First-principles data

At the GGA-PBEsol level, a neutral O interstitial defect in chromium titanium niobium nitride (Cr$_{2}$Ti$_{3}$NbN$_{6}$) in P3m1 (48-site supercell) shows a DOS near E$_{F}$ (about ±0.4 eV) of 0.451 states/eV per atom, a spin polarization near E$_{F}$ of 3.21 %, a net spin magnetic moment per cell of 15.14 μB and a max. atomic spin moment m$_{s}$ of 1.851 μB.